Within HSE06//r2SCAN+rVV10, the surface formed by adsorbing HBr on bare GaN(10-10) at an areal density of 6.1 nm⁻² (in-plane supercell area: 0.99 nm2) is found to have a shift of the vacuum level from the unmodified surface, relative to the potential deep in the slab of 1.65 eV. the clean p(2×2)-reconstructed Ge(100) surface with asymmetric (buckled) dimers after uptake of 1.6 S atoms/nm² (in-plane supercell area: 1.28 nm2) was studied in HSE06//r2SCAN+rVV10 (remark: a rebuilt layer, which a real surface needn't reach; r2SCAN+rVV10 missed its lab check on level shifts), where its shift of the vacuum level from the unmodified surface, relative to the potential deep in the slab equals 0.11 eV. Within rev-vdW-DF2//r2SCAN+rVV10, the surface formed by adsorbing HBr on bare GaAs(110) at an areal density of 0.7 nm⁻² (in-plane supercell area: 1.35 nm2) (remark: r2SCAN+rVV10 missed its lab check on level shifts) is found to have a shift of the vacuum level from the unmodified surface, relative to the potential deep in the slab of 0.24 eV. initially bare 4H-SiC(11-20), after adsorbing 3.7 Br per nm² (1.07 nm² cell) was studied in rev-vdW-DF2//r2SCAN+rVV10 (remark: r2SCAN+rVV10 missed its lab check on level shifts), where its shift of the vacuum level from the unmodified surface, relative to the potential deep in the slab equals 0.40 eV. Within HSE06//r2SCAN+rVV10, α-Al2O3(1-102) (initially bare) after replacement of 0.8 O/nm² with 2 F per O (in-plane supercell area: 1.22 nm2) is found to have a shift of the vacuum level from the unmodified surface, relative to the potential deep in the slab of 0.57 eV. Within r2SCAN+rVV10, the surface formed by adsorbing HF on bare rutile SnO2(110) at an areal density of 1.6 nm⁻² (in-plane supercell area: 1.29 nm2) (remark: sensitive to the slab's thickness) is found to have a shift of the vacuum level from the unmodified surface, relative to the potential deep in the slab of 0.05 eV. Within r2SCAN+rVV10, diamond(111), with one H on each top C atom, after replacing 9.1 H per nm² by Cl (in-plane supercell area: 0.88 nm2) (remark: this method missed its lab check on level shifts) is found to have a shift of the vacuum level from the unmodified surface, relative to the potential deep in the slab of 2.27 eV.